First-principles data

r2SCAN predicts that orthorhombic MoPt₃ [Pmmn] has a longest distance from Pt to its first shell of neighbours of 2.844 Å. r2SCAN gives monoclinic Li₂PtO₃ (lithium platinate) [C2/m] (under uniaxial strain of +1.5% in the [100] direction) a longest distance from Pt to its first shell of neighbours of 2.036 Å and a mean transverse strain of -0.436 %.